Simulation summary

crystal; case; functional; remark; log10[uptake rate on Mo(110) / uptake rate on AlN] at 250 °C; log10[uptake rate on Mo(110) / uptake rate on AlN] at 400 °C; log10[uptake rate on Mo(110) / uptake rate on AlN] at 550 °C
uncovered Mo(110) compared with a NH2/NH3 (3:1)-terminated AlN(0001) surface, one group per top Al atom; "initial uptake of MoCl5 after the inhibitor (dimethylamino)trimethylsilane (100 Pa; a layer with a one-molecule gap in each cell wherever it stays), at 10 Pa precursor"; transition-state theory on rev-vdW-DF2//r2SCAN+rVV10 (no better than guessing on published processes); "this method missed its lab check on sticking probabilities; first steps on ideal surfaces, not a film's selectivity; this approach missed its lab check on selectivity; uptake on AlN may be too low; uptake on Mo(110) may be too high"; 4.6; 4.7; 4.7